the reactant complex of the gas-phase reaction HfCpCl3 + cyclo[NHSiH2NHSiH2] → Hf(NHSiH2NHSiH2Cl)CpCl2, singlet; second reactant: a molecular model of a silazane ring of two Si; surface modeled: silicon nitride by r2SCAN-D4//ωB97X-D3(BJ) (remark: not checked against measurements; a structure keeps a stray imaginary mode) -> enthalpy at 298 K relative to the separated reactants -52.8 kJ/mol